Simulation summary

formula; space group; case; method; remark; result
triclinic In2AlGaB2P6; P1; -; DFT-r2SCAN; -; effective mass of electrons 0.36 mₑ
BiOF; R-3m; -; DFT-PBEsol; without LO-TO splitting; highest phonon wavenumber at q = 0 (without LO–TO splitting) 477 cm-1
trirutile MgBi2O6; -; -; AM05; -; volume per atom 12.9 A^3/atom
Ti2NbIn; Fm-3m; -; DFT-PBEsol; without LO-TO splitting; highest phonon wavenumber at q = 0 (without LO–TO splitting) 245 cm-1
tetragonal Fe3GaAl2; P4/mmm; -2.4% biaxial strain in the (001) plane; PET-OMat-S (machine-learned potential); -; volume per atom 11.8 A^3/atom
SrCu4P2; R-3m; -; DFT (LDA); -; theoretical energy band gap 0.00 eV
monoclinic Ca3PF3; P21/m; -; DFT-PBEsol; -; frequency of the lowest Γ-point optical mode (negative values denote imaginary frequencies) -101.2 cm-1
tetragonal HfCoNiSi2; I-4m2; -; DFT-PBEsol; -; frequency of the lowest Γ-point optical mode (negative values denote imaginary frequencies) 142.2 cm-1